Simulation summary

compound & space group & theory & result \\
\hline
Rb2LaBiSe4 & P2/m & r2SCAN shifted to the HSE06 gap with spin–orbit coupling & 589 nm index of refraction with vibration direction nearly normal to (001) 2.81; real part of the refractive index at 589 nm with the electric field 7° off the a axis 3.24; b-axis refractive index at 589 nm 3.44 \\
AgMn2InSe4 & I-42m & r2SCAN+rVV10 shifted to the HSE06 gap & index of refraction at 589 nm for light polarized perpendicular to the c-axis 2.83; RI at 589 nm (along c) 2.86 \\
Cu(NO3)2·6H2O & P-1 & r2SCAN+rVV10 shifted to the HSE06 gap & 589 nm index of refraction with vibration direction nearly normal to (001) 1.44; real part of the refractive index at 589 nm with the electric field 7° off the a axis 1.58; RI at 589 nm (vibration direction 3° from b) 1.62 \\
Ba3Bi2O & Pbam & r2SCAN shifted to the HSE06 gap with spin–orbit coupling & a-axis refractive index at 589 nm 2.85; b-axis refractive index at 589 nm 2.95; RI at 589 nm (along c) 3.24 \\